According to r2SCAN+rVV10, (1,3-cyclohexadiene)(methylcyclopentadienyl)iridium adsorbed on bare Ir(111) (coverage 0.98 per nm², intact) (remark: partly dissociated, with a bond stretched by over 18%) has an adsorbate distortion energy of 6.30 eV and an adsorbate-surface interaction energy E<sub>int</sub> at the adsorbed geometry of -10.43 eV.